First-principles data

An O atom (bonded to 1 Ga and 2 Zn; 2.84 Å from the defect) at an O vacancy holding two H (charge +2; as one H on metal and a hydroxyl; the missing O was bonded to 3 In and 1 Ga; nearest metals In at 2.1 Å, In at 2.2 Å, Ga at 2.3 Å, In at 2.4 Å and Ga at 3.4 Å) in InGaZnO4 with an amorphous structure was studied in r2SCAN meta-GGA (remark: such values missed their lab check; a learned potential made the glass), where its quadrupole coupling C_Q of ¹⁷O equals 5.09 MHz and its field-gradient asymmetry η equals 0.35.